At the TPSSh level, Cs2SbF5 (Cmcm) shows a calculated electronic band gap of 5.83 eV.
According to rVV10, Sc3VO4Br4 (Fmm2) has a K_0 of 41 GPa.